## hexagonal tantalum disilicide (P6222), interstitial Cl (Cl_i) diffusion, at the highest saddle for diffusion in three dimensions, Cl next to 5 Ta and 6 Si, host Si displaced off the lattice sites
DFT-r2SCAN results
shortest chlorine-tantalum distance: 2.39 Å
shortest chlorine-silicon distance: 2.69 Å
distance from Cl to the nearest ideal Si lattice site (vacant): 0.35 Å